First-principles data

1. ordered Nb0.5Ta0.5W (P2/m): r2SCAN shortest W–neighbor distance in the first coordination shell 2.785 Å, maximum first-shell W–neighbour separation r_max 2.805 Å
2. Ga3AlN3Sb (P3m1), +3% biaxial strain in the (0001) plane: rev-vdW-DF2 a-axis lattice constant 3.262 Å, c 13.84 Å, density 5.208 g/cc, mean NN distance 2.059 Å, shortest Al–neighbor distance in the first coordination shell 1.901 Å, maximum first-shell Al–neighbour separation r_max 1.959 Å
3. Sr2GaNbO6 (Fm-3m): rSCAN (remark: doubtful) directionally averaged hole effective mass (harmonic mean) 1.241 m₀
4. CdSO4 (Cmcm), on the lattice of CaSO4: HSE06@PBE computed minimum direct band gap 5.238 eV
5. AuCu3Sn4 (P2/m), +1.5% uniaxial strain along [100]: PBEsol atomic volume 19.5 Å^3/atom
6. ScAl2GaO6 (R3): MACE-MPA-0 (machine-learned potential) Hill shear modulus 98.55 GPa, Young's modulus (Voigt–Reuss–Hill average) 254.0 GPa, elastic stiffness constant C11 364.7 GPa, elastic stiffness constant C12 156.6 GPa, elastic stiffness constant C13 112.6 GPa, elastic stiffness constant C33 319.9 GPa
7. ordered Sn0.2Si0.8C (R3m), -1.5% biaxial strain in the (0001) plane: LAK electron effective mass 0.39 m₀
8. cubic Li3Bi: r2SCAN+D3(BJ) computed minimum direct band gap 1.775 eV
9. ordered Sc0.75In0.25N (Pm-3m): LDA a-axis lattice constant 4.487 Å, density 5.620 g/cc, mean NN distance 2.243 Å
10. Li2TaNbO6 (R-3): mBJ directionally averaged hole effective mass (harmonic mean) 2.093 m₀
11. VTiO4 (Cmmm): PBEsol mean density of states in a window of roughly ±0.2 eV centred on EF 0.464 states/eV per atom, spin polarisation in the vicinity of the Fermi level 97.33 %, maximum local spin moment 0.917 Bohr magnetons
12. Ge3Si5 (Cm), +0.75% uniaxial strain along [100]: GFN1-xTB (tight binding) atomic volume 22.9 Å^3/atom